Simulation summary

gaseous GeHBr3, name: tribromogermane
functional: binary-encounter-Bethe (BEB) theory on Hartree-Fock orbitals with an ωB97M-V threshold
remark: not checked against measurements
maximum total electron-impact ionization cross section: 14.7 Å²
energy of the electron-impact ionisation cross-section maximum: 62 eV

gaseous HfCl3(OiPr), name: trichloro(isopropoxo)hafnium
functional: binary-encounter-Bethe (BEB) theory on Hartree-Fock orbitals with an ωB97M-V threshold
remark: not checked against measurements; Hartree-Fock's electronic state may differ from DFT's
maximum total electron-impact ionization cross section: 21.7 Å²
energy of the electron-impact ionisation cross-section maximum: 76 eV

gaseous CH3Cl, name: chloromethane
functional: binary-encounter-Bethe (BEB) theory on Hartree-Fock orbitals with an ωB97M-V threshold
maximum total electron-impact ionization cross section: 6.36 Å²

gaseous (CF3)2CHOH, name: hexafluoroisopropanol
functional: binary-encounter-Bethe (BEB) theory on Hartree-Fock orbitals with an ωB97M-V threshold
maximum total electron-impact ionization cross section: 11.3 Å²